First-principles data

Within DFT-r2SCAN, ScZrTe4 (P2/m) is found to have an enthalpy of formation of -1.1 eV per atom. Within r²SCAN+rVV10, K2Ca2YCu4Sn4 (R-3m) is found to have an enthalpy of formation of -0.4 eV per atom.